{"formula": "InPt3Sr2Ge4", "sg": "P-4m2", "xc": "HSE12", "density of states within about 0.4 eV of the Fermi level [states/eV per atom]": 0.313}
{"formula": "Hf4SSe6Te", "sg": "P3m1", "case": "neutral Hf vacancy (site 2 of 4), 36-atom cell", "xc": "MS-PBEl", "density of states within about 0.4 eV of the Fermi level [states/eV per atom]": 0.237}
{"formula": "Co3Ni5", "sg": "Cmmm", "xc": "WC", "density of states within about 0.4 eV of the Fermi level [states/eV per atom]": 1.252, "spin polarisation near the Fermi level [%]": -69.65, "largest spin moment on one atom [μB]": 1.730}
{"formula": "BiSbAs2", "sg": "Pm", "case": "neutral antisite Bi on the Sb sublattice, 32-atom cell", "xc": "OFR2", "density of states within about 0.4 eV of the Fermi level [states/eV per atom]": 0.145}
{"formula": "Hf2Co3Si4", "sg": "P21/c", "case": "neutral Co-on-Hf antisite, 36-atom cell", "xc": "DFT-r2SCAN", "density of states within about 0.4 eV of the Fermi level [states/eV per atom]": 0.434, "spin polarisation near the Fermi level [%]": 0.41, "net spin moment of the cell [μB]": 1.97, "largest spin moment on one atom [μB]": 1.683}
{"formula": "AlZr2Mg", "sg": "P4/mmm", "xc": "r2SCAN+rVV10", "density of states within about 0.4 eV of the Fermi level [states/eV per atom]": 0.716}
{"formula": "BiZr", "sg": "P213", "case": "(001) facet, 5.8 Å film", "xc": "DFT-PBEsol", "density of states within about 0.4 eV of the Fermi level [states/eV per atom]": 0.664}
{"formula": "GaPdBa", "sg": "P63/mmc", "case": "Sr incorporated on the Ba sublattice, 25% Sr", "xc": "DFT (LDA)", "density of states within about 0.4 eV of the Fermi level [states/eV per atom]": 0.706}
{"formula": "D022 VAl3", "sg": "I4/mmm", "case": "Zr substituting for Al (site 2 of 2), 3.7% Zr", "xc": "DFT-PBEsol", "density of states within about 0.4 eV of the Fermi level [states/eV per atom]": 0.408}
{"formula": "SnZr5Ge2", "sg": "Fmmm", "case": "Al incorporated on the Sn sublattice, 1 in 4", "xc": "DFT-PBEsol", "density of states within about 0.4 eV of the Fermi level [states/eV per atom]": 0.968}
{"formula": "Pd5ScSi", "sg": "P4/mmm", "xc": "DFT-r2SCAN", "density of states within about 0.4 eV of the Fermi level [states/eV per atom]": 0.192}
{"formula": "Sn4Pd3", "sg": "C2/m", "xc": "DFT-PBEsol", "density of states within about 0.4 eV of the Fermi level [states/eV per atom]": 0.362}